DFT results

ordered CdS0.25Te0.75 in Pmn21, #31 by vdW-DF-C09 -> ΔE_f -0.38 eV per atom
BaAcGaO4 in I4mm by PBEsol -> volume 14.5 A^3/atom
Pt2Si2S5O in Cm, #8 by LDA (remark: doubtful: it includes the strain energy of another functional's geometry) -> ΔE_f -0.85 eV per atom
Cd2Mg5O7 in R3m, #160 by PBEsol (remark: doubtful) -> ε_s 7.4